Calculated properties

crystal; symmetry; system; method; remark; result
β-SiC; -; Sn_C center, RTA at 300 K, q = +2, S = 2/2, n_def = 1×10²⁰ cm⁻³, without phonon–carrier scattering; HSE06 (partly with r2SCAN force constants) + T-matrix and Boltzmann transport; "the same calculation in r2SCAN missed its lab check on dopants that give free carriers; the defect's scattering is probably a little low; leaves out scattering by the defect's spin or reorientation; may not be converged in the phonon mesh; rough, as its electronic state depends on the k-points"; "phonon frequency (below which 50% of the heat is carried) 1.9 THz; phonon mean free path (below which 50% of the heat is carried) 1800 nm"
hydroxylated monoclinic HfO2(-111), with 2.3 terminal OH and 2.3 bridging OH per nm²; -; W atom (bonded to 6 Cl, and to O of the surface) of intact adsorbed WCl6, coverage 0.76 per nm²; PBEsol ΔSCF on r2SCAN+rVV10 geometries; "not checked against measurements; at best metastable, as a reacted form is lower; a bond of the surface opens; less sure, as electrons probably drifted into a level that the hole pulls down; less sure for a transition metal in a compound"; core-level W 4f7/2 binding-energy shift (relative to W bonded to 6 Cl in gaseous WCl6) -2.09 eV
dissociation of adsorbed CHCHCCHO into adsorbed CHCHCCH and O on Ir(100); -; -; r2SCAN+rVV10//rev-vdW-DF2; not checked against measurements; reaction energy (each species adsorbed separately) 0.09 eV
HF-mediated Si-H bond rupture of Si(OH)3-H with H3O⁺, in water; -; 3 additional explicit water molecules, 1 M preassociated etchant, associative pathway; r2SCAN-D4/SMD//B3LYP-D4; this method missed its lab check; "Gibbs energy barrier at 25 °C (largest rise from the reactants or any minimum reached first) 59.9 kJ/mol; log10 of the Eyring rate per bond in s⁻¹ (25 °C, 1 mol/L of preassociated etchant) 2.3"
H3PO4-assisted aqueous reaction of H2O with the ring cluster SiF2NH(SiH2NH)3 (a model of silicon nitride) that breaks the Si–N bond of SiF2-NH; -; with 3 extra explicit water molecules and 1 M etchant, via an associative route; ωB97M-V/SMD//B3LYP-D4; "this method missed its lab check; in ωB97M-V/SMD it lies below a neighboring minimum, so is no barrier from that side"; "Gibbs energy of the fifth transition state relative to the separated reactants (2 H transfers, 25 °C) -18.7 kJ/mol; Gibbs energy of the sixth transition state relative to the separated reactants (3 H transfers, 25 °C) 8.7 kJ/mol"
reaction ScCp2Cl* → Sc(cyclo[CCHCHCHCH])CpCl* + H* on Al/Sc-terminated Al3Sc(111) precovered with 2.5 (Cp) per nm²; -; 2.03 nm² surface supercell; harmonic transition-state theory on r2SCAN+rVV10//rev-vdW-DF2; "the same calculation in rev-vdW-DF2 missed its lab check on clean surfaces' barriers; the surface itself rearranges; any barrier to entering the layer is left out; may be too fast, as any rise to the separated fragments isn't counted"; log10 of the reaction probability per collision from the gas (300 °C, if the layer doesn't block it) -6.3
TiB2; #191; Ca_Ti center; optB86b-vdW on r2SCAN geometries; "not checked against measurements; may not be converged with the cell's size"; solution energy (against bulk Ca and bulk Ti) 3.81 eV
pyridine adsorbed on InP(100)-(2×2), ending in P dimers with one H each; -; non-dissociative adsorption, θ = 0.72 nm⁻²; ωB97M-V//r2SCAN+rVV10; not checked against measurements; adsorption energy (negative if bound) -0.77 eV